Nb₅CrRu₄ in P4/mmm, #123 | r2SCAN | G 79.8 GPa | Young's modulus of elasticity 215 GPa | lateral contraction ratio ν 0.35 | ρ 9.79 g/cc | bulk modulus of elasticity 233 GPa | universal elastic anisotropy index 0.29
NiRh₃Ga₄ in Fmmm, #69 | r2SCAN | volume 13.2 A^3/atom